Calculated properties

Crystal  Space group  Theory  E_form [eV atom⁻¹]  measured
LiLuO₂  #141  DFT (r2SCAN)  -3.17  -
CsAgSn₃  #107  r2SCAN+rVV10  -0.17  -
CaZnTeS  #160  DFT (r2SCAN)  -1.33  -
cinnabar-type HgSe  -  DFT (r2SCAN)  -0.26  HgSe (F-43m): formation enthalpy -10.4 kcal/mol (298 K)
Ti3Si2  P4/mbm  DFT (r2SCAN)  -0.80  -
Sc₂OsPd  #225  r2SCAN+rVV10  -0.71  -
TlIn₅Se₇  #11  r2SCAN+rVV10  -0.67  -
ZnInAlO₄  #63  r2SCANh  -2.27  -
Cs₂HfO₃  #63  DFT (r2SCAN)  -2.70  -
ScMnGe  #189  DFT (r2SCAN)  -0.68  -
BiMn₂O₆  #162  DFT (r2SCAN)  -1.74  -
ZnSnSbP  I212121  DFT (r2SCAN)  -0.14  -
Cs2HgSbBr6  Fm-3m  r2SCAN+rVV10  -1.19  -
Ba2ThO4  Pbam  DFT (r2SCAN)  -3.40  -
Li₃BiO₄  #13  DFT (r2SCAN)  -1.67  -
CsPb₃Bi  #107  DFT (r2SCAN)  -0.25  -